monoclinic zirconia, Zr-site Pd, net magnetization 2 μB (q = +2), 1 μB (q = +1), metastable geometry for q = +2 / DD-r2SCAN (remark: the same atoms are lower as another defect; such values missed their lab check) / vertical emission energy for recombination of a conduction band electron with the defect in charge state +2: 4.04 eV
wurtzite aluminum nitride (space group P6_3mc), Al-site Zn paired with N-site S, charge +1, spin 1/2, about Cs symmetry, nucleus: Zn with 3 N at 1.91 to 2.14 Å and 1 S at 2.23 Å, part of the defect, 2.14 Å from the atom with the most spin / r2SCAN on HSE06 geometries (remark: the isotropic part lacks core polarization) / ⁶⁷Zn Fermi contact parameter a: -45.7 MHz / Zn-67 anisotropic HFCC A_dip (A∥ = A_iso + 2A_dip): 8.93 MHz
a single Mo adatom at an A step (with a square microfacet) of Ag(111) / transition-state theory on PBEsol with r2SCAN+rVV10's prefactor (remark: the same calculation in r2SCAN+rVV10 missed its lab check on barriers; the adatom is metastable, as it's lower once it enters or rearranges the surface; only a scale, as the barrier is under 3 kT) / single-path rate of terrace migration by hopping at 25 °C: 1.6e+11 s⁻¹ / single-path rate of terrace migration by hopping at 100 °C: 2.4e+11 s⁻¹ / single-path rate of terrace migration by hopping at 250 °C: 3.7e+11 s⁻¹ / single-path rate of terrace migration by hopping at 400 °C: 4.7e+11 s⁻¹
gaseous NbF4(OtBu), name: (tert-butoxo)tetrafluoroniobium / binary-encounter-Bethe (BEB) theory on G0W0 levels//ωB97X-D3(BJ) (remark: not checked against measurements) / Maxwellian electron-impact ionization rate coefficient at T_e = 2 eV: 1.2e-16 m³/s / Maxwellian electron-impact ionization rate coefficient at T_e = 3 eV: 1.6e-15 m³/s / Maxwellian electron-impact ionization rate coefficient at T_e = 5 eV: 1.5e-14 m³/s / Maxwellian electron-impact ionization rate coefficient at T_e = 10 eV: 1.1e-13 m³/s
tetragonal strontium titanate, Ti-site Ag, charge state -2, total spin 1/2, approximate point group Ci (-1) / DD-PBE0 on HSE06 geometries (remark: some of the distortion may be the host's own) / total net spin on silver atoms: 0.53 electrons / total net spin on oxygen atoms: 0.41 electrons / total net spin on strontium atoms: -0.01 electrons / total net spin on titanium atoms: 0.07 electrons
SiH3N(CH3)2* → SiH2N(CH3)2* + H* on Co/Si-terminated CoSi(100) with 2.6 acac per nm², 1.56 nm² cell, acac: acetylacetonate / RPBE//rev-vdW-DF2 (remark: it binds differently on the clean surface; the clean surface's cell may differ in width) / E_TS(covered) − E_TS(clean), both relative to the gas phase: 1.83 eV
gas-phase dissociative ionization e⁻ + Ru(MeCp)H → RuH + MeCp⁺ + 2 e⁻ / CCSD(T)//ωB97X-D3(BJ) (remark: not checked against measurements; some of this molecule's thresholds have a large triples correction; a ground state's spin is unsure) / thermodynamic energy threshold E_thr at 0 K: 12.19 eV
4H-SiC(11-20) with 7.5 HCl nm⁻² adsorbed on the initially clean surface, cell area 1.07 nm² / r2SCAN+rVV10 / mean Bader charge before modification of surface Si bonded to 1 Cl of the added atoms: 2.75 e / mean net atomic charge (Bader) after modification, surface Si with 1 added Cl neighbors: 2.94 e / average initial length of the Si–C back bonds left unbroken by the modification, for surface Si atoms that bond to 1 added Cl: 1.792 Å / final mean length of surviving Si–C back bonds at surface Si coordinated by 1 added Cl: 1.856 Å
α-gallium nitride, Ga-site Fe paired with Ga-site Be, charge -1, spin 5/2, about C1 symmetry, nucleus: Ga with 4 N at 1.93 to 1.97 Å, 3.12 Å from the atom with the most spin, mean of 2 alike / PBEsol on HSE06 geometries (remark: the isotropic part lacks core polarization) / A_iso(⁶⁹Ga): 14.2 MHz / Ga-69 dipolar hyperfine constant A_dip (A∥ = A_iso + 2A_dip): 1.38 MHz
rhombohedral perovskite lanthanum aluminate, Al-site Mn, charge-state-specific ground-state geometry / DD-r2SCAN (remark: rough, as the host's stress is far from linear; not checked against measurements) / pressure coefficient of the (+1/0) charge transition level with respect to the valence band edge: 33 meV/GPa / d[E_C − ε(+1/0)]/dP: -41 meV/GPa
antimony adatom on graphene / r2SCAN+rVV10 / closest C separation at the energetically most favourable adsorption site: 3.69 Å / height h at the preferred adsorption site, above the top atom of the clean surface: 3.59 Å / QTAIM (Bader) charge at the minimum-energy site: 0.02 e / adatom local spin magnetic moment, magnitude, by Hirshfeld analysis at the energetically most favorable site: 2.86 Bohr magnetons
amorphous organosilicate dielectric (SiCOH) averaging 0.33 methyl groups per silicon atom (simulated as Si30C10O55H30), reaction Si-CH3 + HBr → Si-Br + CH4 of one molecule with one Si-CH3 bond, lowest located in a site search for this bond type / r2SCAN on r2SCAN+rVV10 geometries (remark: the same calculation in r2SCAN+rVV10 missed its lab check on reaction energies; the glass is a bond-switching model) / overall reaction energy from the separated molecule and glass to the reacted glass and gaseous by-product (negative if exothermic): -0.97 eV